Within r2SCAN, CaMgRh4 (F-43m) is found to have a mean Bader basin volume (Ca) of 12.1 Å³, a mean Bader basin volume (Mg) of 6.4 Å³ and a mean Bader basin volume (Rh) of 20.4 Å³.